## surface step ScI* + H* → Sc* + HI* on Al3Sc(111) terminated by both Al and Sc
optB88-vdW//rev-vdW-DF2 results
remark: the same calculation in rev-vdW-DF2 missed its lab check; no saddle, and the path may rise further; the top lies below the separated reactants or products
maximum energy along the proposed reaction path, relative to the separately adsorbed reactants: 2.58 eV

## adsorbed nickel cluster of 4 atoms on the clean W-terminated WC(0001) surface, adsorption only, no surface reaction
RPBE results
remark: the same calculation in r2SCAN+rVV10 missed its lab check
energy of the heaped or upright form less the flat-lying form: 1.45 eV

## Al2Sc in Fd-3m, Sc vacancy
PBEsol results
remark: the same calculation in r2SCAN missed its lab check on diffusion in compounds
effective defect formation energy in the stoichiometric compound at 300 °C: 2.11 eV

## gaseous Pd(PF3), name: (trifluorophosphine)palladium
ωB97M-V//ωB97X-D3(BJ) results
contribution of palladium 4d atomic orbitals to the molecular orbital that loses an electron on vertical ionization: 64 %
contribution of phosphorus 3s atomic orbitals to the molecular orbital that loses an electron on vertical ionization: 11 %
contribution of phosphorus 3p atomic orbitals to the molecular orbital that loses an electron on vertical ionization: 9 %
contribution of palladium 5s atomic orbitals to the molecular orbital that loses an electron on vertical ionization: 7 %
contribution of fluorine 2p atomic orbitals to the molecular orbital that loses an electron on vertical ionization: 4 %
share of the vertical-ionization hole orbital not accounted for by the isolated atoms' occupied shells: 4 %

## bare amorphous InGaZnO4, reaction Ta(NMe2)5 → Ta(NMe2)4* + NMe2* (dissociative adsorption), periodic surface cell, 1.16 nm²
rev-vdW-DF2//r²SCAN+rVV10 results
remark: not checked against measurements; one patch of a glass that a learned potential made; other bonds change too
reaction energy relative to the separated reactants: -3.15 eV

## gaseous S(OH)(OiPr), name: hydroxo(isopropoxo)sulfur
ωB97M-V without VV10//ωB97X-D3(BJ) results
molecular dipole moment: 1.14 D

## adsorbate-free anatase TiO2(101), ordered monolayer of the sulfonic acid C8H18O3S (R-SO3H → RSO3* + H*, R = octyl, H* on a surface anion), molecular coverage 5.17 nm⁻², 2 per periodic cell
rev-vdW-DF2 results
remark: this kind of calculation missed its lab check; such tilts were far too large
average tail tilt angle from the surface normal: 22 degrees

## amorphous In-Ga-Zn oxide (In:Ga:Zn = 2:1:1), O atom (bonded to 1 In, 1 Ga and 1 Zn at 1.83 to 2.11 Å), defect-free, quenched sample 4
LAK on r²SCAN geometries results
remark: such values missed their lab check; a learned potential made the glass
C_Q(¹⁷O): -4.27 MHz

## SiH2(NMe2)2 adsorbed on bare C54-TiSi2(001), coverage 0.64 per nm², intact
r²SCAN+rVV10 results
remark: the thin slab distorts; the surface is metastable, as it has a lower form
deformation energy of the surface: 0.45 eV
deformation energy of the adsorbate: 4.59 eV
interaction energy of adsorbate and substrate frozen in their adsorbed geometries: -7.07 eV
non-local dispersion part of the adsorption energy: -0.67 eV

## gaseous PbBr3, name: lead tribromide
B2GP-PLYP-D3(BJ)//ωB97X-D3(BJ) results
remark: not checked against measurements
first vertical ionization energy: 9.35 eV
IE_ad (rearranged cation structure): 8.38 eV
vertical EA: 4.05 eV
adiabatic electron affinity Eea: 4.61 eV
first VDE of the corresponding monoanion: 4.79 eV

## Nb single atom + V_Se(top) + V_Se(bottom), same column, in free-standing 1H-MoSe2 monolayer, as adsorbed, periodic sheet model with 79 atoms
HSE06+rVV10 on r²SCAN+rVV10 geometries results
absolute HOMO level on the vacuum scale, atom side: -5.20 eV
E_LUMO − E_vac (atom side): -4.06 eV

## CH3C(CH3)NH* → CH3C(CH3)N* + H* on the Si-terminated TaSi2(10-12) surface
rev-vdW-DF2 results
remark: this method missed its lab check; the surface itself rearranges
ETS − EIS, with the adsorbed reactant as initial state: 0.96 eV
apparent activation barrier, referenced to the gas-phase reactant: -0.81 eV